Calculated properties

Q: What does HSE06 give for KTl<sub>4</sub>F<sub>5</sub> [I4/m, no. 87]?
A: The computed E<sub>g</sub> (direct) is 4.15 eV, the computed energy gap including spin-orbit interaction is 3.78 eV and the computed lowest direct bandgap including spin-orbit interaction is 3.99 eV.

Task: estimate the GW (G0W0 from r²SCAN) result for Dy2O2(SO4) [C2/c] (remark: 4f levels left out).
Answer: computed E<sub>g</sub> (direct) 8.28 eV, Z(VBM) 0.79 and quasiparticle renormalization factor Z at the CBM 0.85

Q: What does r²SCAN+rVV10 give for Tl3PmEr2Se6 [C2/m] (remark: 4f levels left out)?
A: The computed E<sub>g</sub> (direct) is 1.82 eV, the computed energy gap including spin-orbit interaction is 1.35 eV and the computed lowest direct bandgap including spin-orbit interaction is 1.63 eV.

Task: estimate the HSE06 result for LaNiO<sub>2</sub>(O<sub>2</sub>) [P-1, no. 2].
Answer: computed E<sub>g</sub> (direct) 2.68 eV

Task: estimate the HSE06 result for K<sub>5</sub>BiO<sub>5</sub> [C2, no. 5].
Answer: computed E<sub>g</sub> (direct) 2.73 eV, computed energy gap including spin-orbit interaction 2.51 eV and computed lowest direct bandgap including spin-orbit interaction 2.74 eV

Q: What does HSE06 give for Cs<sub>2</sub>HgMnBr<sub>6</sub> [Fm-3m, no. 225]?
A: The computed E<sub>g</sub> (direct) is 0.86 eV and the computed energy gap including spin-orbit interaction is 0.84 eV.

Task: estimate the r²SCAN result for Li<sub>3</sub>Nb<sub>7</sub>O<sub>19</sub> [P6<sub>3</sub>/m, no. 176].
Answer: computed E<sub>g</sub> (direct) 2.81 eV

Q: What does HSE06 give for PtGeS4 [P2/m]?
A: The computed E<sub>g</sub> (direct) is 2.15 eV, the computed energy gap including spin-orbit interaction is 1.87 eV and the computed lowest direct bandgap including spin-orbit interaction is 2.15 eV.